Compound  Space group  System  Theory  Result
NbRu2NiAl2  Amm2  (010) surface, 6.3 Å film  HSE06  density of states within about 0.2 eV of the Fermi level 0.464 states/eV per atom
sodium metathioborate  R-3c  Pb-for-Na substitution, with 8.33% lead  r²SCAN  calculated widest gap near the Fermi level 2.500 eV; calculated gap between filled and empty levels 0.000 eV